Si6P2S (Pmma)
functional: DFT-r2SCAN
energy of formation: -0.14 eV per atom

Fe2PdSb2Te4 (P21/c), (100) surface
functional: r²SCAN+rVV10
surface energy: 0.48 J/m²

ordered Ba0.5Sr0.5Pt2 (F-43m), (111) slab
functional: DFT-PBE
surface energy: 0.89 J/m²

ZrTe2 (P63mc)
functional: r²SCAN+D4
density: 5.96 g/cm³
energy above competing phases: 7 meV/atom
states at Fermi level: 0.19 per eV per atom
lab value: ZrTe2 (P-3m1): density 6.38 g/cm³

BN (cubic, dopant Be, dopant density 10^18.75/cm³, growth temp. 1700 °C, anion share 1)
functional: HSE06 (33% exact exchange in cubic BN) defect energies in mass action
log10 of the holes per cm³: 17.45
log10 of the compensating charge per cm³: 13.68
supersaturation: 0.0643 eV

Zr5Al2Si (Cmcm)
functional: DFT-r2SCAN
density: 5.47 g/cm³
energy above competing phases: 53 meV/atom
cohesive energy: 5.60 eV/atom
states at Fermi level: 0.56 per eV per atom

HfO2: polar orthorhombic HfO2 with 2 Si and 2 H added, and 2 Hf removed, structure 428306
functional: DFT-r2SCAN
energy from the start: -2.96 eV

Cs2Pt3CdTl4 (P63/mmc)
functional: DFT-r2SCAN
density: 9.75 g/cm³
energy above competing phases: -32 meV/atom
cohesive energy: 3.07 eV/atom
states at Fermi level: 0.28 per eV per atom

TlOBr (Pmmn), (001) slab
functional: HSE06, with the vacuum from r²SCAN+rVV10
ionisation energy by HSE06: 7.76 eV
electron affinity by HSE06 at the most stable face: 6.06 eV

Be4P6N12Te (I-43m)
functional: DFT-r2SCAN
density: 3.45 g/cm³
energy above competing phases: 18 meV/atom
cohesive energy: 4.99 eV/atom

AlInAs2 on +0%-strained Al3GaAs2Sb2 (anion first)
functional: LDA
remark: positive if it keeps its carrier in the second material
valence band offset: 0.247 eV
conduction band offset: -0.0948 eV

NpBi2 (Cmmm)
functional: DFT-r2SCAN
largest atomic moment: 3.99 μB
magnetisation: 0.00 T
size of the spin polarisation at Fermi level: 0.0 %
lead of parallel spins over the best other order: -15 meV per magnetic atom